Computed values

1. AlInCuLiTeS3 (P1): HSE06 calculated band gap 2.5 eV
2. Mg2PbSiSb4 (I-4): r2SCAN harmonic mean of the directional hole effective masses 0.148 m₀
3. LaPdMgGa2 (F222): BEEF-vdW density of states within about 0.2 eV of the Fermi energy 0.865 states/eV per atom
4. LaScGa2 (P4/mmm), -1% uniaxial strain along [001]: PET-MAD-S 1.6 (machine-learned potential) (remark: without LO-TO splitting) ω_max(Γ) 187 cm⁻¹